DFT results

compound; space group; theory; result
orthorhombic CsSiH5; Imma; r2SCAN; "n(Cs 5p) per atom summed over filled states 6.0; VBM-referenced center of mass of the occupied Cs 5p partial DOS -7.88 eV; n(Si 3p) per atom summed over filled states 2.6; VBM-referenced center of mass of the occupied Si 3p partial DOS -3.70 eV; n(H 1s) per atom summed over filled states 1.2; VBM-referenced center of mass of the occupied H 1s partial DOS -3.12 eV"
monoclinic lithium barium uranium selenide (LiBaUSe3); P21/m; r²SCAN+rVV10; "average volume of lithium atoms by Bader partitioning 3.5 Å^3; average volume of barium atoms by Bader partitioning 27.9 Å^3; average volume of uranium atoms by Bader partitioning 22.8 Å^3; average volume of selenium atoms by Bader partitioning 38.2 Å^3"